crystal & space group & functional & DOS near E$_F$ (about ±0.4 eV) [states/eV per atom] \\
\hline
N$_4$TiV$_2$Zr & R3m, rhombohedral & r2SCAN & 0.601 \\